Compound, Space group, Theory, Shortest distance from K to its first shell of neighbours [Å], Longest distance from K to its first shell of neighbours [Å]
KLiZn3O4, "Cm, monoclinic", r²SCAN, 2.820, 2.966